Calculated properties

At the HSE06 hybrid DFT level, $\mathrm{Ga_{Si}}$ (next to 4 Hf and 4 Si) in monoclinic HfSi$_{2}$ (C2/c) (1 of 20 replaced) shows a substitution energy of -0.11 eV.
At the MACE-MPA-0 (machine-learned potential) level, $\mathrm{Sb_{Se}}$ in tetragonal Co$_{3}$Se$_{4}$ (I4$_{1}$/amd) (1 of 16 replaced) shows a substitution energy of 0.60 eV.
At the DFT-LDA level, $\mathrm{Bi_{As}}$ in tetragonal ordered ScAs$_{0.5}$Sb$_{0.5}$ (P4/mmm) (1 of 8 replaced) shows a substitution energy of 1.00 eV.
At the r2SCAN meta-GGA level, $\mathrm{Cu_{In}}$ in rhombohedral In$_{2}$S$_{3}$ (R$\bar{3}$c) (1 of 12 replaced) shows a substitution energy of 2.76 eV.
At the r2SCAN+SOC level, Ag substituting for Mg in MgLaCuZn (F-43m) (1 in 8) shows a substitution energy of 0.47 eV.
At the HSE06+D3(BJ) level, $\mathrm{Si_{Se}}$ (site 3 of 4) in 6R-TaSe$_{2}$ (1 of 16 replaced) (remark: doubtful: it includes the strain energy of another functional's geometry) shows a substitution energy of 3.16 eV.
At the r2SCAN meta-GGA level, Cr substituting for Ta in TaTe4 (Cccm) (1 in 8) (remark: doubtful: the cells may differ in a second way, such as a distortion that only some of them made, so their differences needn't come from the stated change) shows a substitution energy of 0.69 eV.
According to HSE06 hybrid DFT, $\mathrm{C_{N}}$ (site 2 of 2) in monoclinic ScTi$_{5}$N$_{6}$ (C2/m) (1 of 24 replaced) (remark: doubtful: it includes the strain energy of another functional's geometry) has a substitution energy of 1.51 eV.